First-principles data

When the face-centered cubic Pt (111)/hexagonal TaS2 (0001) interface is calculated with r2SCAN+rVV10, the separation work is 1.53 J/m2, the shortest nearest-neighbor distance across the interface is 2.26 Å and the work function difference (Pt minus TaS2) is -0.250 eV.

We ran r2SCAN+rVV10 on Pm-3m LaAlO3(110) on P42/mnm SnO2(110), fit 2 and found that its separation work is 1.51 J/m2, its shortest nearest-neighbor distance across the interface is 1.85 Å and its interface dipole Δ is -1.74 eV.

We ran r2SCAN+rVV10 with HSE06 band edges on tetragonal TiAl3 (001)/chalcopyrite AgInTe2 (110) (remark: this method failed a lab check: a barrier's change between two metals on one substrate) and found that its Schottky barrier to the conduction band is 0.0451 eV and its Schottky barrier to the valence band is 0.752 eV.

We ran r²SCAN on Si (100) contacted by Er3Si5 and found that its specific interface energy γi is 0.942 J/m2.

We ran r²SCAN on CdGaON in Pca2_1, no. 29 and found that its crystallographic density Dx is 6.56 g/cm3, its decomposition energy (negative if stable) is 51 meV/atom and its cohesive energy per atom is 3.82 eV atom⁻¹.

We ran r2SCAN+rVV10 on the half-Heusler LiAlGe (110)/cubic LaAlO3 (110) interface and found that its separation work is 1.54 J/m2, its shortest nearest-neighbor distance across the interface is 1.80 Å and its interface dipole Δ is 0.362 eV.

We ran r2SCAN+rVV10 on the orthorhombic BaPd (010)/cubic NbRuSb (110) interface (remark: this method failed a lab check: work of separation) and found that its separation work is 1.61 J/m2.

We ran r2SCAN+rVV10 with HSE06 band edges on cuprite Cu2O (110) covered by tetragonal CdSnP2 (110) and found that its band offset VBM(CdSnP2) − VBM(Cu2O) is 0.118 eV and its band offset CBM(CdSnP2) − CBM(Cu2O) is -0.635 eV.

We ran r2SCAN+rVV10 on the orthorhombic SnS (100)/cubic SrTiO3 (110) interface and found that its separation work is 0.457 J/m2, its shortest nearest-neighbor distance across the interface is 2.31 Å and its interface dipole Δ is 0.130 eV.

When P213 RhSi(100) on Fm-3m Au(100) is calculated with r2SCAN+rVV10, the separation work is 2.37 J/m2, the shortest nearest-neighbor distance across the interface is 2.47 Å and the work function difference (RhSi minus Au) is -0.590 eV.

When the hexagonal TaS2 (0001)/cubic TiN (100) interface is calculated with r2SCAN+rVV10, the separation work is 1.70 J/m2, the shortest nearest-neighbor distance across the interface is 2.56 Å and the work function difference (TaS2 minus TiN) is 3.36 eV.

When M'-type GdTaO4 (001) covered by orthorhombic Bi2GeO5 (100) is calculated with r2SCAN+rVV10 with HSE06 band edges (remark: 4f levels left out), the band offset VBM(Bi2GeO5) − VBM(GdTaO4) is -0.0662 eV and the band offset CBM(Bi2GeO5) − CBM(GdTaO4) is -2.14 eV.

When I4/mcm W5Si3(100) on I-42d SiO2(001) is calculated with r2SCAN+rVV10, the shortest nearest-neighbor distance across the interface is 2.16 Å and the interface dipole Δ is 0.145 eV.

When the cubic HfRu (100)/cubic Mo3Si (100) interface is calculated with r2SCAN+rVV10, the separation work is 5.08 J/m2, the shortest nearest-neighbor distance across the interface is 2.43 Å and the work function difference (HfRu minus Mo3Si) is -0.0997 eV.

We ran r2SCAN+rVV10 with HSE06 band edges on 3C-Ag (110)/monoclinic Ba3As14 (010) (remark: this method failed a lab check: a barrier's change between two metals on one substrate) and found that its Schottky barrier to the conduction band is 0.723 eV and its Schottky barrier to the valence band is 1.03 eV.

When Ni(111) on SnO2(110) (rutile structure) is calculated with r2SCAN+rVV10, the metal–substrate distance is 1.56 Å.

We ran r2SCAN+rVV10 on the face-centered cubic Au (111)/hexagonal TiB2 (10-11) interface and found that its separation work is 2.73 J/m2, its shortest nearest-neighbor distance across the interface is 2.14 Å and its work function difference (Au minus TiB2) is 0.568 eV.

We ran r2SCAN+rVV10 on Pm-3m LuPd(110) on Ia-3 Lu2O3(110) and found that its shortest nearest-neighbor distance across the interface is 2.08 Å and its interface dipole Δ is 2.02 eV.

When Pm-3m SrZrO3(100) on F-43m HfPdSn(100) is calculated with r2SCAN+rVV10 with HSE06 band edges, the band offset VBM(SrZrO3) − VBM(HfPdSn) is -3.27 eV and the band offset CBM(SrZrO3) − CBM(HfPdSn) is 0.997 eV.

When Ti3O4 in I4/mmm, no. 139 is calculated with r²SCAN, the crystallographic density Dx is 4.97 g/cm3, the decomposition energy (negative if stable) is 40 meV/atom, the cohesive energy per atom is 6.65 eV atom⁻¹ and the Fermi-level density of states is 0.30 per eV per atom.

We ran r2SCAN+rVV10 on I4/mmm BaO2(110) on I-42d CuGaS2(101) and found that its separation work is 0.519 J/m2, its shortest nearest-neighbor distance across the interface is 1.91 Å and its interface dipole Δ is -1.64 eV.

When hexagonal Cd (10-10)/h-YInO3 (11-20) is calculated with r2SCAN+rVV10 with HSE06 band edges (remark: this method failed a lab check: a barrier's change between two metals on one substrate), the Schottky barrier to the conduction band is 0.270 eV and the Schottky barrier to the valence band is 3.30 eV.

We ran r2SCAN+rVV10 on the cubic Nb3Sn (111)/trigonal Ge2Sb2Te5 (0001) interface (remark: this method failed a lab check: work of separation) and found that its separation work is 2.27 J/m2.

We ran HSE06 with r2SCAN's spin-orbit shift on the In2Se3-oct/MoS2 vdW heterojunction and found that its computed band gap Eg of MoS2 is 2.07 eV and its computed band gap Eg of In2Se3-oct is 1.50 eV.

When the hexagonal Mg (0001)/tetragonal ZnGeP2 (100) interface, lattice match 3 is calculated with r2SCAN+rVV10, the shortest nearest-neighbor distance across the interface is 2.44 Å and the interface dipole Δ is -0.930 eV.

When rhombohedral Ga2O3 (01-12) covered by monoclinic AlGa3N4 (010) [wurtzite (11-20)] is calculated with r2SCAN+rVV10 with HSE06 band edges, the band offset VBM(AlGa3N4) − VBM(Ga2O3) is 1.19 eV and the band offset CBM(AlGa3N4) − CBM(Ga2O3) is 0.293 eV.

When Immm CsS(101) on P42/mnm MgH2(110) is calculated with r2SCAN+rVV10, the separation work is 0.328 J/m2, the shortest nearest-neighbor distance across the interface is 2.56 Å and the interface dipole Δ is -2.84 eV.

When the cubic antiperovskite K3OI (110)/InSe (0001) [P6_3/mmc] interface is calculated with r2SCAN+rVV10, the separation work is 0.277 J/m2, the shortest nearest-neighbor distance across the interface is 3.15 Å and the interface dipole Δ is -2.53 eV.

We ran r2SCAN+rVV10 on the hexagonal SrAgP (10-10)/cubic GaAs (111)B interface, lattice match 2 and found that its separation work is 0.804 J/m2, its shortest nearest-neighbor distance across the interface is 2.24 Å and its interface dipole Δ is -1.05 eV.

When the hexagonal Zr (0001)/cubic BaF2 (111) interface is calculated with r2SCAN+rVV10 (remark: this method failed a lab check: work of separation), the separation work is 0.727 J/m2.

We ran r2SCAN+rVV10 with HSE06 band edges on tetragonal HgCdTe2 (001) [zincblende (100)] covered by monoclinic BiO2 (11-1) and found that its band offset VBM(BiO2) − VBM(HgCdTe2) is -1.88 eV and its band offset CBM(BiO2) − CBM(HgCdTe2) is 0.00148 eV.

We ran r²SCAN on YMnC2 in Cmcm, no. 63 and found that its K0 is 173 GPa.